{"formula": "O-doped wurtzite Al0.75Sc0.25N with O on 6.25% of anion sites and charge-compensating vacancies on 2.08% of cation sites", "case": "zero stress, one Al35Sc12N45O3 special quasirandom structure (SQS), single-domain", "xc": "r²SCAN", "remark": "not checked against measurements", "elastic stiffness coefficient c11 (Voigt notation) [GPa]": 316, "elastic stiffness coefficient c12 (Voigt notation) [GPa]": 142, "elastic stiffness coefficient c13 (Voigt notation) [GPa]": 118, "elastic stiffness coefficient c33 (Voigt notation) [GPa]": 253, "elastic stiffness coefficient c44 (Voigt notation) [GPa]": 101}